- non-crystalline InGaZnO4 formed by cooling at 270 kelvin per picosecond, In atom (bonded to 6 O; 2.68 Å from the defect) at interstitial H (charge +1; as a hydroxyl; nearest metals In at 2.6 Å, In at 2.7 Å, In at 2.8 Å, Ga at 2.8 Å and Zn at 2.9 Å): LAK on r2SCAN geometries (remark: such values missed their lab check, which had only other elements; a learned potential made the glass; includes a lasting rearrangement of the glass) quadrupole coupling C_Q of ¹¹⁵In 199 MHz